a learned potential gives YCH in C2/m, no. 12 an energy above this phase of the lowest-lying other polymorph found by crystal structure prediction (both optimised with a machine-learned force field) of 57 meV/atom.
a learned potential gives LiMgIn in I4mm, no. 107 an energy above this phase of the lowest-lying other polymorph found by crystal structure prediction (both optimised with a machine-learned force field) of -23 meV/atom.